Calculated properties

| Compound | Space group | Method | Shear modulus μ [GPa] | Elastic modulus [GPa] |
|---|---|---|---|---|
| orthorhombic B4 Nb1 Ni2 Ru1 Ta2 | No. 25 | PBEsol | 169 | 424 |